compound	system	method	remark	vacuum level difference between the polar faces (positive minus negative) [eV]
unsupported (111) nanosheet comprising 5 cationic layers of orthorhombic Pca21-ZrO₂	top and bottom surfaces each with 3 adsorbed NH₃ per 46 Å² cell, polar direction c	LDA on r²SCAN+rVV10 geometries	not checked against measurements; sensitive to the arrangement of H	-1.19
free-standing (101)-oriented film of polar orthorhombic HfO₂ (Pmn21, 6 cation layers thick)	indexed on a 3.4 × 5.1 × 3.8 Å cell, with 1 × (OH⁻ added on the positive face and H⁺ added on the negative face) per 26 Å² cell, faces named by its polarization as cut	HSE06 on r²SCAN+rVV10 geometries	not checked against measurements; the film left that phase as it relaxed, and what it became depends on the search; sensitive to the arrangement of H	0.51
unsupported (100) nanosheet comprising 6 cationic layers of orthorhombic Pca21-Hf₀.₅Zr₀.₅O₂	P ∥ c, alt. Hf/Zr planes, O swapped for NH on both sides, 2 per side per 26 Å²	LDA on r²SCAN+rVV10 geometries	not checked against measurements; sensitive to the arrangement of H	-0.15